- bare TiSi$_2$ (001) substrate (C54 phase), surface Ti atom (bonded to H and 8 Si; level with the adsorbate-free surface's top heavy atom) beside reacted GeH4 (split into GeH3 (on Si and Ti) and H (on Si and Ti)), coverage 0.64 per nm²: RPBE ΔSCF on r²SCAN+rVV10 geometries (remark: its lab check passed, but had no case like this; the thin slab distorts; the surface is metastable, as it has a lower form; its calibration, in a metal, may not carry over; other products may be lower) Ti 2p3/2 core-level binding energy (CLBE, Fermi-level reference, aligned to one measured peak) 453.89 eV